According to LAK on r2SCAN geometries, MgZnO2 (Pmc21) with In on 6.25% of the Mg sites (1.3×10²¹ cm⁻³) (ordered alloy, periodic array of neutral dopants, at the undoped r2SCAN lattice, no spin-orbit coupling) (remark: not checked against measurements) has a change in VBM energy due to doping, with the host atom cores as reference of -0.038 eV, a spectral weight retained by the valence band edge of 97 %, an atom-projected weight of In at the valence band edge EV of 0.2 %, a CBM energy of the doped crystal relative to the pristine CBM, after alignment at the host cores of -0.282 eV, a remaining spectral weight at the bottom of the conduction band of 94 % and an In contribution to the conduction band minimum of 12 %.
At the LAK on r2SCAN geometries level, bulk ZnO (P63mc) in which thallium occupies 2.78% of the zinc positions (impurity density 1.2×10²¹ cm⁻³) (regularly spaced neutral dopants, constrained to the pristine r2SCAN cell, no SO coupling) (remark: not checked against measurements; its carriers are neither clearly free nor bound) shows a change in VBM energy due to doping, with the host atom cores as reference of 0.005 eV, a spectral weight retained by the valence band edge of 96 %, an atom-projected weight of Tl at the valence band edge EV of 0.2 % and a minority-spin VBM minus majority-spin VBM of 0.018 eV.
According to TASK on r2SCAN geometries, CdTe (F-43m) at a substitutional Sb doping level of 4.5×10²⁰ cm⁻³ (Te-site dopant fraction x = 3.12%) (neutral dopants in a periodic supercell, lattice constants fixed at the undoped r2SCAN+rVV10 values, without SOC) (remark: not checked against measurements) has a change in VBM energy due to doping, with the host atom cores as reference of 0.162 eV, a spectral weight retained by the valence band edge of 81 %, an atom-projected weight of Sb at the valence band edge EV of 15 %, a CBM energy of the doped crystal relative to the pristine CBM, after alignment at the host cores of 0.056 eV, a remaining spectral weight at the bottom of the conduction band of 99 % and a Sb contribution to the conduction band minimum of 1.3 %.
According to LAK on r2SCAN+rVV10 geometries, Mo-site-doped 2H-MoS2 (P63/mmc) with an atomic ratio Zr/(Mo + Zr) of 4.17% (7.7×10²⁰ cm⁻³) (layered bulk crystal, periodic neutral dopants, pristine r2SCAN+rVV10 cell, no SOC) (remark: not checked against measurements; its carriers just fill a band of the ordered array, and might be free in a random alloy) has a change in VBM energy due to doping, with the host atom cores as reference of 0.128 eV, a spectral weight retained by the valence band edge of 87 %, an atom-projected weight of Zr at the valence band edge EV of 2.7 %, a CBM energy of the doped crystal relative to the pristine CBM, after alignment at the host cores of 0.040 eV, a remaining spectral weight at the bottom of the conduction band of 94 % and a Zr contribution to the conduction band minimum of 0.3 %.